Task: estimate the DFT-HSE06 result for skutterudite CeRu4P12.
Answer: formation energy per atom -0.86 eV/atom